Simulation summary

At the DFT (r2SCAN) level, Na3CdO(PO4) (Pna21) shows a formation energy from the elements of -2.09 eV per atom. According to DFT (r2SCAN), Li2ZnB2O5 (P1, No. 1) has a cell volume per atom of 9.7 Å³/atom. According to DFT (r2SCAN), Zr2Fe3Co (R-3m, No. 166) has a cell volume per atom of 14.8 Å³/atom. According to r2SCAN+U, Ba2Ge2VO7Cl (P4bm, No. 100) has a cell volume per atom of 16.3 Å³/atom. According to r2SCAN+U, CoAlO3 (R-3, No. 148) has a shear modulus μ of 161 GPa and a Young's modulus of elasticity of 401 GPa. At the r2SCAN+rVV10 level, Co2O2(SO4)·3H2O (I41) (no spin) shows a cell volume per atom of 8.1 Å³/atom. At the r2SCAN+rVV10 level, CaMn2P2 (P-3m1, No. 164) shows a formation energy from the elements of -0.98 eV per atom. According to DFT (PBE), GaMo4Te4Se4 (F-43m) has a computed Eg of 0.00 eV. At the DFT (r2SCAN) level, K2FeO4 (Pnma, No. 62) shows a formation energy from the elements of -1.56 eV per atom. In experiments on K2FeO4 (Pnma), the formation enthalpy is -1027 kJ/mol. According to DFT (r2SCAN), A15 Nb3Al (Pm-3n, No. 223) has a shear modulus μ of 32 GPa and a Young's modulus of elasticity of 90 GPa. At the DFT (r2SCAN) level, Zr3Bi (Pm-3m, No. 221) shows a computed Eg of 0.00 eV. In the lab, Zr3Bi (A15, Pm-3n) shows a band gap of 0 eV (a metal, no gap). At the r2SCAN+rVV10 level, Ca2BrCl3 (Pmn21) shows a net magnetization of 0.00 μB per atom.